Crystal  Case  Method  Remark  Principal ¹³⁹La hyperfine coupling of smallest magnitude [MHz]  Principal ¹³⁹La hyperfine coupling of second-largest magnitude [MHz]  Principal ¹³⁹La hyperfine coupling of largest magnitude [MHz]
A-La<sub>2</sub>O<sub>3</sub>  strontium–hydrogen complex (Sr<sub>La</sub>–H<sub>i</sub>), charge -1, spin 1/2, about Cs symmetry, nucleus: La with 7 O at 2.32 to 2.81 Å, 4.76 Å from the atom with the most spin  HSE06  this charge is never the stable one; the isotropic part lacks core polarization  19.1  19.2  29.6